First-principles data

Crystal; Case; Theory; Remark; Thermodynamic energy threshold E_thr at 0 K [eV]
the gas-phase dissociative electron attachment e⁻ + GeMe3(OtBu) → GeMe2(OtBu) + CH3⁻; -; PBE0-D3(BJ)//ωB97X-D3(BJ); not checked against measurements; 3.34
gas-phase ion-pair formation e⁻ + NMe2Pr → (CH3)2NCHCH2CH3⁺ + H⁻ + e⁻; parent molecule: N,N-dimethylpropylamine; ωB97M-V//ωB97X-D3(BJ); not checked against measurements; 8.13